At the r2SCAN+rVV10 level, a-ZrO2-SiO2-HfO2 (molar ratio 63:29:8) (remark: a learned potential made the glass) shows a harmonic lattice specific heat C_V at 100 K of 0.178 J/g·K, a harmonic lattice specific heat C_V at 150 K of 0.281 J/g·K, a harmonic lattice specific heat C_V at 200 K of 0.362 J/g·K, a harmonic lattice specific heat C_V at 250 K of 0.425 J/g·K, a harmonic lattice specific heat C_V at 300 K of 0.473 J/g·K and a harmonic lattice specific heat C_V at 400 K of 0.538 J/g·K.

According to r2SCAN+rVV10, a-HfO2–Al2O3–TiO2 (69.4 mol% HfO2, 17.6 mol% Al2O3, 12.9 mol% TiO2) (remark: a learned potential made the glass) has a harmonic lattice specific heat C_V at 100 K of 0.132 J/g·K, a harmonic lattice specific heat C_V at 150 K of 0.204 J/g·K, a harmonic lattice specific heat C_V at 200 K of 0.264 J/g·K, a harmonic lattice specific heat C_V at 250 K of 0.311 J/g·K, a harmonic lattice specific heat C_V at 300 K of 0.346 J/g·K and a harmonic lattice specific heat C_V at 400 K of 0.392 J/g·K.